Computed values

## AgAuSr (space group P6̄m2, No. 187)
PET-OMat-S (machine-learned potential) results
lowest zone-center optical phonon frequency (negative if imaginary): 57.93 1/cm

## ordered ZnS₀.₅Se₀.₂₅Te₀.₂₅ (space group P4mm, No. 99)
PET-MAD-S 1.6 (machine-learned potential) results
lowest zone-center optical phonon frequency (negative if imaginary): -33.34 1/cm

## ordered PbS₀.₆Se₀.₄ (space group R3̄m, No. 166), under uniaxial strain of -1.5% in the [0001] direction
SevenNet-l3i5 (machine-learned potential) results
lowest zone-center optical phonon frequency (negative if imaginary): 20.00 1/cm

## Ga₂Pd (space group I4/mcm, No. 140)
PBEsol results
lowest zone-center optical phonon frequency (negative if imaginary): 64.39 1/cm